Computed values

Si, Zr at an interstitial site (Zr$_{i}$), spin magnetic moments of 3 and 2 μB in charge states +1 and 0, respectively
functional: r2SCAN meta-GGA
remark: the spin is unsure; from an extrapolated curve; such barriers missed their lab check, and real ones can be far lower
classical barrier to electron trapping by the defect in charge state +1, from configuration-coordinate curves: 0.17 eV

α-Al$_{2}$O$_{3}$, substitutional Ir impurity at the Al site (Ir$_{Al}$), spin magnetic moments of 2 and 1 μB in charge states +2 and +1, respectively
functional: r2SCAN meta-GGA
remark: such barriers missed their lab check, and real ones can be far lower
classical activation energy for hole capture at charge +1, from the CC diagram: 0.02 eV
Marcus activation energy for hole capture by the defect in charge state +1: 0.03 eV

ferroelectric orthorhombic HfO$_{2}$, Hf-site vacancy (V$_{Hf}$), spin magnetic moments of 0 and 1 μB in charge states 0 and -1, respectively
functional: HISS
remark: the same atoms are lower as another defect; a lower electronic state was found; the carrier changes its orbital on the way; one vibration describes it poorly; from an extrapolated curve; such barriers missed their lab check, and real ones can be far lower
classical barrier to electron trapping by the defect in charge state 0, from configuration-coordinate curves: 0.01 eV

beta-Ga$_{2}$O$_{3}$ in No. 12, C at an interstitial site (C$_{i}$), spin magnetic moments of 0 and 1 μB in charge states +4 and +3, respectively
functional: r2SCAN meta-GGA
remark: one charge is never the lowest (negative U); the host also self-traps holes; such barriers missed their lab check, and real ones can be far lower
classical activation energy for hole capture at charge +3, from the CC diagram: 0.02 eV

alpha-quartz SiO2 in P3221, Zn on Si's site, net spin 1 μB at charge +1 and 0 μB at charge 0, in a metastable form at charge +1
functional: r2SCAN meta-GGA
remark: it has rearranged away from the named sites; the same atoms are lower as another defect; the spin is unsure; one vibration describes it poorly; from an extrapolated curve; such barriers missed their lab check, and real ones can be far lower
classical activation energy for hole capture at charge 0, from the CC diagram: 0.13 eV
Marcus activation energy for hole capture by the defect in charge state 0: 0.12 eV

ZnGaInO$_{4}$ in No. 10, antisite Zn on the In sublattice (Zn$_{In}$), ordered cation arrangement, at the In site with 6 O nearest neighbours, mean distance 2.19 Å, net magnetization 1 μB in charge state 0 and 0 μB in charge state -1, metastable structure in charge state -1
functional: DD-r2SCAN
remark: the carrier changes its orbital on the way; such barriers missed their lab check, and real ones can be far lower
classical barrier to electron trapping by the defect in charge state 0, from configuration-coordinate curves: 0.58 eV
Marcus electron-capture barrier, q = 0: 1.00 eV
Marcus activation energy for hole capture by the defect in charge state -1: 0.00 eV

GaN, substitutional K impurity at the Ga site (K$_{Ga}$), spin magnetic moments of 1 and 2 μB in charge states +1 and 0, respectively
functional: HISS
remark: the spin is unsure; may be a broken-symmetry spin state; such barriers missed their lab check, and real ones can be far lower
classical activation energy for hole capture at charge 0, from the CC diagram: 0.07 eV
Marcus activation energy for hole capture by the defect in charge state 0: 0.06 eV

4H-SiC in No. 186, W at an interstitial site (W$_{i}$), spin magnetic moments of 1 and 0 μB in charge states +1 and 0, respectively
functional: HISS
remark: such barriers missed their lab check, and real ones can be far lower
classical barrier to electron trapping by the defect in charge state +1, from configuration-coordinate curves: 0.73 eV
Marcus electron-capture barrier, q = +1: 0.35 eV
Marcus activation energy for hole capture by the defect in charge state 0: 2.05 eV